Calculated properties

PBE predicts that monoclinic AgO (001) (8.1 Å slab) has a surface energy σ of 0.8 J/m2.
PBEsol predicts that Sn2SiGe3N8 [Pm] (remark: doubtful) has a ΔEf of -0.2 eV per atom.
PET-OMAD-S (machine-learned potential) gives In2PSb (11-20) [R3m] (8.9 Å slab) a surface energy σ of 0.4 J/m2.
LDA predicts that NbTiO4 (100) [Cmmm] (9.9 Å slab) (remark: doubtful: it includes the strain energy of another functional's geometry) has a surface energy σ of 1.3 J/m2.
HSE06 gives CrAgTe2 (11-20) [P-3m1] (4.2 Å slab) (remark: doubtful: this k-mesh is coarse for a metal) a work function of 5.2 eV.
PBE0@PBE predicts that a neutral oxygen vacancy (site 3 of 6) in MoZrHf2O8 [Amm2] (24-atom host supercell) has a calculated energy gap between occupied and unoccupied states of 2.850 eV, a total magnetization of the cell of 4 μB and a max. atomic spin moment ms of 1.631 μB.
PBE+D3(BJ) gives an isolated sheet of SnGeS2Se2 [Pm] (1-layer-thick film) an energy of cleavage of 0.4 J/m2.
HSE06@PBE gives the (001) surface of rock-salt PbS [Fm-3m] (17.5 Å film) a calculated Eg (direct) of 1.233 eV. Experimentally, bulk PbS (rocksalt, Fm-3m) has a smallest direct gap of 0.41 eV (300 K, direct).